Calculated properties

1. Ge2Si (P63/mmc): WC density of states within about 0.2 eV of the Fermi energy 0.426 states/eV per atom
2. HfOs₄Zn₂Ge (P4/mmm): MACE-MPA-0 (machine-learned potential) C44 107.2 GPa, Voigt-Reuss-Hill Poisson ratio ν_VRH 0.323, longitudinal sound velocity vl (polycrystalline) 4.842 km s⁻¹, shear sound speed (polycrystalline) 2.475 km s⁻¹, θD from elastic constants 336.6 K
3. NaPdAu₃C₆N₆ (P312), at 16 gigapascals: LDA (remark: doubtful: the average over energy may be far from the value at the Fermi level itself, and can even change the other way) density of states within about 0.4 eV of the Fermi energy 0.335 states/eV per atom
4. RhAuCu₄ (Pmmm): PET-OMAD-S (machine-learned potential) bulk modulus B 172 GPa
5. Sr₃Zn₄Si₂ (C2/m), (001) biaxial strain, ε = +2.25%: SCAN+rVV10 density of states within about 0.2 eV of the Fermi energy 0.434 states/eV per atom
6. ZrSn₂ (I4₁/amd): PET-OMat-S (machine-learned potential) mean atomic volume 23.8 Å³ per atom
7. Na₅H₄F (R3̄m), (0001) in-plane biaxial strain of +1%, no out-of-plane cell relaxation: r²SCAN average electron effective mass 0.52 m₀
8. NaSc₂NbO₆ (R3): HSE06 mean atomic volume 12.1 Å³ per atom
9. CrMn₂I₆ (C2/m), (001) biaxial strain, ε = +1%: vdW-DF largest atomic spin magnetic moment 4.499 Bohr magnetons
10. Cd₂ZnSe₂Te (P3m1): HSE06 calculated band gap 1.47 eV
11. ScBiSe₃ (P1̄): SevenNet-l3i5 (machine-learned potential) bulk modulus B 25 GPa
12. TaNb₁₁ (Immm): BEEF-vdW calculated band gap 0.00 eV